Simulation summary

TaIr7 [#225], neutral hydrogen interstitial (H_i), supercell size: 32 atoms, chemical potential limit: Ir-rich; PBEsol; formation enthalpy: 0.64 eV
Hf3MoRu2 [#123]; MACE-MPA-0 (machine-learned potential); ΔEf: -0.55 eV atom⁻¹
TiRh2Sn [I4/mmm], (100) surface, 6.1 Å film; r2SCAN+SOC (remark: doubtful: it includes the strain energy of another functional's geometry); surface energy σ: 2.02 J m-2
Mg3V2O8 [R-3m], (0001) surface, 9.1 Å film; HSEsol; conduction band minimum below the vacuum level: 5.10 eV